- AgGa₂Rh₂ (space group #127), (100)-oriented surface, 7.1 Å film: HSE06 density of states within about 0.2 eV of the Fermi level 0.365 states/eV per atom
- Au₃La₃Pd₂ (space group #63), (010)-oriented surface, 10.5 Å film: r²SCAN work function 2.81 eV
- NbNi₃ (space group #194): PET-OMat-S (machine-learned potential) shear modulus (Hill average) 82.94 GPa, Young's modulus (Hill average) 220.4 GPa, elastic constant C11 342.9 GPa, elastic constant C12 166.7 GPa, elastic constant C13 140.0 GPa, elastic constant C33 348.3 GPa
- MgY2HfO6 (space group P21/c), (010) surface, 11.3 Å film: r2SCAN+D3(BJ) surface energy 1.74 J/m²
- HgSSeZn (space group #6): r2SCAN+SOC hole mass (harmonic mean over directions) 0.164 m_e
- Ga₂LaPdSi (space group #44), (010)-oriented surface, 12.6 Å film: HSE06 work function 3.81 eV
- Se₃TeW₂, ultrathin sheet: LDA (remark: doubtful) ionization energy 5.25 eV
- Mo₂NbW (space group #123), neutral hydrogen at an interstitial site, 32-atom cell: BEEF-vdW density of states within about 0.4 eV of the Fermi level 0.492 states/eV per atom
- InMg₃Rh₃ (space group #166): PBEsol elastic constant C33 177.9 GPa, elastic constant C44 60.85 GPa, Poisson's ratio (Hill average) 0.269
- In₃NPSb (space group #8): r2SCAN+SOC density of states within about 0.4 eV of the Fermi level 0.120 states/eV per atom
- As₃Mg₂PSn₂ (space group #5): LDA computed widest gap near the Fermi level 0.493 eV, computed gap between filled and empty levels 0.493 eV
- YRhZnCd3 (space group R3m): r²SCAN formation energy -0.28 eV per atom
- Y2ZnIn (space group P4/mmm), (110) surface, 12.7 Å film: r²SCAN surface energy 1.10 J/m²
- Heusler Fe₂MnSi, magnesium substituting for iron, 1 in 16: PBEsol lattice constant a 5.555 Å, mean distance from the doped site to its 8 nearest neighbours 2.474 Å, change in volume per atom 1.912 %
- NNbZr (space group #129), (100)-oriented surface, 6.6 Å film: r²SCAN work function 3.18 eV
- CuPS (space group #62): optB88-vdW density of states within about 0.4 eV of the Fermi level 0.091 states/eV per atom